DFT results

| Compound | Space group | Functional | Result |
|---|---|---|---|
| triclinic C12H8ClNO5S | P-1 | r2SCAN+rVV10 | mean Bader charge (C) 0.05 e; mean Bader charge (H) 0.12 e; mean Bader charge (O) -0.99 e; mean Bader charge (N) 0.38 e; mean Bader charge (S) 3.25 e; mean Bader charge (Cl) -0.26 e |
| hexagonal La3AlTiSe7 | P6_3 | r2SCAN+rVV10 | quadrupole coupling size (Al) 0.754 MHz; highest NQR line (Al) 0.223 MHz; field gradient Vzz (Ti) -2.79 ×10²¹ V/m²; field gradient's asymmetry (Ti) 0.26; quadrupole coupling size (Ti) 16.7 MHz; highest NQR line (Ti) 3.55 MHz |